Simulation summary

compound, system, method, remark, result
the reaction SiCl3I* → SiCl2I* + Cl* on Si-terminated MnP-type RhSi(011) (axes b < a < c), -, r²SCAN+rVV10//rev-vdW-DF2, the same calculation in rev-vdW-DF2 missed its lab check; further bonds break past the saddle, "forward barrier E_a,fwd, referenced to the adsorbed reactant 0.47 eV; E_a,app (from the gas-phase reactant) -0.25 eV"
PH2(ads) → PH(ads) + H(ads) on Si-terminated PtSi(011) (axes b < a < c), -, r²SCAN+rVV10//rev-vdW-DF2, "the same calculation in rev-vdW-DF2 missed its lab check; the barrier may be too low, as DFT didn't follow the whole path", "forward barrier E_a,fwd, referenced to the adsorbed reactant 0.92 eV"
CH3CH2OH* dissociation to CH3CHOH* + H* on CO/Rh(111) with 9.9 CO species/nm², 1.01 nm² cell, RPBE//rev-vdW-DF2, "the barrier may be too high, as the path starts above the reactants' lowest state; the barrier may be too low, as DFT didn't follow the whole path; the reactant is unbound in this method, so this means little", "forward barrier E_a,fwd, referenced to the adsorbed reactant 0.67 eV"
reaction Ru(C2H5)Cp(CO)2* → Ru(CH3CH)Cp(CO)2* + H* on Ru(0001) precovered with 5.0 O per nm², 1.59 nm² cell, r²SCAN+rVV10//rev-vdW-DF2, the same calculation in rev-vdW-DF2 missed its lab check on clean surfaces' barriers, "forward barrier E_a,fwd, referenced to the adsorbed reactant 0.43 eV; E_a,app (from the gas-phase reactant) -2.17 eV; ΔE_TS relative to the clean surface (gas-phase reference for both) 0.89 eV"
elementary step MoO(OH)* + * → MoO* + OH* on Mo(110), -, optB88-vdW//rev-vdW-DF2, the same calculation in rev-vdW-DF2 missed its lab check, "forward barrier E_a,fwd, referenced to the adsorbed reactant 0.49 eV"
reaction NH2* → NH* + H* on Si-terminated ZrSi2(021) (axes c < a < b), -, optB88-vdW//rev-vdW-DF2, the same calculation in rev-vdW-DF2 missed its lab check, "forward barrier E_a,fwd, referenced to the adsorbed reactant 1.28 eV"
dissociation of adsorbed BN into adsorbed B and N on the Ni-terminated δ-Ni2Si(100) surface (lattice parameters b < a < c), -, r²SCAN+rVV10//rev-vdW-DF2, the same calculation in rev-vdW-DF2 missed its lab check; the saddle has no imaginary mode on a rigid slab; the surface itself rearranges, "forward barrier E_a,fwd, referenced to the adsorbed reactant 2.02 eV"
the reaction Al(CH3CH(CH2)CH3)2(CH2CHCH2)* → Al(CH3CH(CH2)CH3)(CH2CHCH2)* + CH3CH(CH2)CH3* on Al/Ni-terminated NiAl(110), -, optB88-vdW//rev-vdW-DF2, "the same calculation in rev-vdW-DF2 missed its lab check; the barrier may be far too high, as the path may not begin at the reactant's lowest pose", "forward barrier E_a,fwd, referenced to the adsorbed reactant 0.40 eV; E_a,app (from the gas-phase reactant) -1.15 eV"
reaction CH3* → CH2* + H* on Al-terminated RuAl(100) precovered with 7.4 CH3 per nm², 1.07 nm² cell, r²SCAN+rVV10//rev-vdW-DF2, "the same calculation in rev-vdW-DF2 missed its lab check on clean surfaces' barriers; the layer rearranges into a higher form than its reference, and a lower one may exist", "forward barrier E_a,fwd, referenced to the adsorbed reactant 1.56 eV"
the reaction Al(Me-amd)(C2H5)2* → Al(Me-amd)(C2H5)* + C2H5* on Al/Ir-terminated IrAl(110), "Me-amd: N,N'-dimethylacetamidinate", RPBE//rev-vdW-DF2, the top lies below the separated reactants or products, "forward barrier E_a,fwd, referenced to the adsorbed reactant -0.13 eV; E_a,app (from the gas-phase reactant) -0.15 eV"
elementary step WCl3* + * → WCl2* + Cl* on W(110), -, optB88-vdW//rev-vdW-DF2, "the same calculation in rev-vdW-DF2 missed its lab check; the barrier may be far too high, as the path may not begin at the reactant's lowest pose; further bonds break past the saddle", "forward barrier E_a,fwd, referenced to the adsorbed reactant 0.61 eV"
SiCl2OCH(CH2N(CH3)2)(CH3)* → SiCl2* + dmap* on the Ni/Si-terminated NiSi(111) surface, dmap: 1-dimethylamino-2-propoxide, RPBE//rev-vdW-DF2, -, "forward barrier E_a,fwd, referenced to the adsorbed reactant 0.48 eV"
reaction Al(C2H5)Br* → AlBr* + C2H5* on Al-terminated γ-TiAl(110), -, rev-vdW-DF2, this method missed its lab check, "forward barrier E_a,fwd, referenced to the adsorbed reactant 0.38 eV"
the reaction cyclo[CCCH2CH2CCH(O)CH2CH2]* → cyclo[CCCH2CH2CH(O)CCHCH2]* + H* on Ir(211), -, r²SCAN+rVV10//rev-vdW-DF2, the same calculation in rev-vdW-DF2 missed its lab check, "forward barrier E_a,fwd, referenced to the adsorbed reactant 0.50 eV"
conversion of adsorbed Ti(NH3)Br to adsorbed Ti(HBr)(NH2) on the N/Ti-terminated TiN(100) surface, -, RPBE//rev-vdW-DF2, "a lower path, on which other bonds change too, may exist", "forward barrier E_a,fwd, referenced to the adsorbed reactant 2.41 eV"
H loss from Ta(CH3)(NH)Cl2* to give Ta(CH3)NCl2* and H* on the N-terminated (10-11) facet of epsilon-TaN, -, optB88-vdW//rev-vdW-DF2, "the same calculation in rev-vdW-DF2 missed its lab check; the barrier may be far too high, as the path may not begin at the reactant's lowest pose", "forward barrier E_a,fwd, referenced to the adsorbed reactant 1.08 eV"
the reaction AlCpI2* → AlCpI* + I* on Al/Sc-terminated Al3Sc(111), -, RPBE//rev-vdW-DF2, -, "forward barrier E_a,fwd, referenced to the adsorbed reactant 0.10 eV; E_a,app (from the gas-phase reactant) -0.79 eV"
SiIOC(CH3)(CHC(CH3)(O))_ad → acac_ad + SiI_ad on NiSi2(111) (Si termination), acac: acetylacetonate, RPBE//rev-vdW-DF2, -, "forward barrier E_a,fwd, referenced to the adsorbed reactant 0.97 eV"
bond scission in CHCHCHCHCH* yielding CHCHCHCCH* + H* on hexagonal MoSi2(10-11) terminated by Si atoms, -, rev-vdW-DF2, this method missed its lab check, "forward barrier E_a,fwd, referenced to the adsorbed reactant 0.96 eV"
the reaction cyclo[C(CH2CH3)(SiCl)CHCHCHCH]* → cyclo[C(CH2CH3)(Si)CHCHCHCH]* + Cl* on Si-terminated IrSi(011) (axes b < a < c), -, RPBE//rev-vdW-DF2, the saddle has no imaginary mode on a rigid slab, "forward barrier E_a,fwd, referenced to the adsorbed reactant 0.02 eV"
elementary step Ta(CH3)3Cl2* + * → Ta(CH3)3Cl* + Cl* on Al3Ta(110) with Al termination, -, RPBE//rev-vdW-DF2, "an adsorbed state has a lower form, perhaps behind a barrier; the reactant is unbound in this method, so this means little", "forward barrier E_a,fwd, referenced to the adsorbed reactant 0.60 eV"
bond-breaking step that turns adsorbed Al(CH3)3Cl into adsorbed Al(CH3)3 plus chlorine adatom on Al/Rh-terminated RhAl(110), -, rev-vdW-DF2, this method missed its lab check; a pose with a barely broken bond is lower, "forward barrier E_a,fwd, referenced to the adsorbed reactant 0.15 eV"
the reaction HCOO* → HCO* + O* on Cu(111), -, r²SCAN+rVV10//rev-vdW-DF2, the same calculation in rev-vdW-DF2 missed its lab check, "forward barrier E_a,fwd, referenced to the adsorbed reactant 1.92 eV"
the reaction Ti(N(CH3)2)4* → Ti(N(CH3)2)3* + N(CH3)2* on Si-terminated C49-TiSi2(021) (axes a < c < b), -, r²SCAN+rVV10//rev-vdW-DF2, the same calculation in rev-vdW-DF2 missed its lab check, "forward barrier E_a,fwd, referenced to the adsorbed reactant 0.41 eV; E_a,app (from the gas-phase reactant) -1.65 eV"
elementary step CH2OH* + * → HCHO* + H* on Pt(111), -, RPBE//rev-vdW-DF2, -, "forward barrier E_a,fwd, referenced to the adsorbed reactant 0.97 eV"
MoOCl4* → MoCl4* + O* on the Mo/N-terminated β-Mo2N(001) surface, -, r²SCAN+rVV10//rev-vdW-DF2, the same calculation in rev-vdW-DF2 missed its lab check; may include the slab's own magnetism; it probably has a faster way to split, "forward barrier E_a,fwd, referenced to the adsorbed reactant 1.34 eV; E_a,app (from the gas-phase reactant) -5.65 eV"
reaction NbHCp2* → NbCp2* + H* on Si-terminated NbSi2(10-12), -, rev-vdW-DF2, "this method missed its lab check; the surface itself rearranges; the barrier may be far too high, as the path may not begin at the reactant's lowest pose", "forward barrier E_a,fwd, referenced to the adsorbed reactant 0.90 eV"
bond-breaking step that turns adsorbed C2H2 into adsorbed CHC plus hydrogen adatom on Hf/N-terminated HfN(100), -, optB88-vdW//rev-vdW-DF2, the same calculation in rev-vdW-DF2 missed its lab check; the program warned about an electronic state, "forward barrier E_a,fwd, referenced to the adsorbed reactant 0.97 eV"